DFT results

| Crystal | Symmetry | Functional | Calculated band gap [eV] |
|---|---|---|---|
| monoclinic CaSiO3 | No. 14 | QSGW | 9.49 |